Task: estimate the derived from AMSET without the carriers' screening of phonons (r²SCAN's bands fitted to HSE06's, with spin-orbit coupling), and from the phonons' Boltzmann equation (r²SCAN) result for red lead (Pb₃O₄).
Answer: ZT_max (p-type, T = 900 K, κph scaled from 300 K) 0.43

Q: What does derived from AMSET without the carriers' screening of phonons (r²SCAN's bands fitted to HSE06's, with spin-orbit coupling), and from the phonons' Boltzmann equation (r²SCAN+rVV10) give for Cd2ZnAs6 (F222) (temperature: 900, bands: hse06, carriers: holes, doping: 19)?
A: The ZT_max (p-type, T = 900 K, κph scaled from 300 K) is 2.01.